Calculated properties

At the r2SCAN+U level, Cr6O11 (space group #2) shows a magnetic moment of 0.82 μB per atom.
According to r2SCAN+U+rVV10, Br4MnZn (space group #166) has a magnetic moment of 0.00 μB per atom.
According to DFT (r2SCAN), BaMnFeP2 (space group I-4m2) has a magnetic moment of 0.20 μB per atom.
According to DFT (r2SCAN), CoFeTi4 (space group #65) has a magnetic moment of 0.21 μB per atom.
At the DFT (r2SCAN) level, Cr5FrS8 (space group #12) shows a magnetic moment of 0.00 μB per atom.
At the r2SCAN+rVV10 level, K2ThNpTe4 (space group P2/m) shows a magnetic moment of 0.00 μB per atom.
At the r2SCAN+U level, LaCoAsO6 (space group C2) shows a magnetic moment of 0.11 μB per atom.
At the r2SCAN+U level, CaO2V (space group #166) shows a magnetic moment of 0.00 μB per atom.
According to r2SCAN+U, MnO6Si2Sr (space group #15) has a magnetic moment of 0.00 μB per atom.
At the DFT (r2SCAN) level, CrIr2W (space group #25) shows a magnetic moment of 0.00 μB per atom.
At the r2SCAN+rVV10 level, chromium(III) sulfide (Cr2S3) (space group #166) shows a magnetic moment of 0.00 μB per atom.
At the r2SCAN+rVV10 level, CsTlNbBr6 (space group C2/c) shows a magnetic moment of 0.11 μB per atom.